tetragonal CdLaAsO (P4/nmm, tetragonal), start: PBE by G0W0@PBE -> minimum direct bandgap Eg,dir (PBE+G0W0) 1.85 eV, difference between the minimum direct gap and the fundamental gap in G0W0 on top of PBE 0.00 eV